Calculated properties

Formula  Case  Method  Remark  Result
rock-salt aluminum nitride  Fe atom occupying an Al lattice site, 1 in 16  BEEF-vdW  doubtful: it includes the strain energy of another functional's geometry  energy of substitution 4.14 eV
imiterite Ag₂HgS₂(100)  11.6 Å film  PBEsol  -  calculated direct band gap 0.854 eV